Simulation summary

compound & case & theory & remark & reaction energy per added molecule (on going from 3.90 to 4.55 per nm², negative if favourable) [eV] & reaction energy per added molecule (on going from 4.55 to 5.47 per nm², negative if favourable) [eV] \\
\hline
bare WC(0001), ending in W & ordered monolayer of the amine C12H27N (R-NH2 → RNH2*, R = dodecyl) & optB88-vdW on rev-vdW-DF2 geometries & not checked against measurements; a small difference, which magnifies errors & -2.4 & -1.8 \\